First-principles data

With r2SCAN+rVV10 with HSE06 band edges, we obtain for Pnma BaCl2(001) on P63/mmc GaS(0001) a valence band step from GaS to BaCl₂ of -1.11 eV and a conduction band step from GaS to BaCl₂ of 2.86 eV.

Calculations on I-42d CuInS2(101) on P42/mnm GeO2(110) with r2SCAN+rVV10 with HSE06 band edges yield a valence band step from GeO₂ to CuInS₂ of 3.08 eV and a conduction band step from GeO₂ to CuInS₂ of 0.521 eV.

Calculations on a TiO₂(101) [P4₂/mnm]/BaMoO₄(101) junction with r2SCAN+rVV10 with HSE06 band edges yield a valence band step from BaMoO₄ to TiO₂ of 1.37 eV and a conduction band step from BaMoO₄ to TiO₂ of -0.779 eV.

With r2SCAN+rVV10 with HSE06 band edges, we obtain for a MgBe₂N₂(0001)/4H SiC(101̄0) junction a valence band step from SiC to MgBe₂N₂ of -1.51 eV and a conduction band step from SiC to MgBe₂N₂ of 0.771 eV.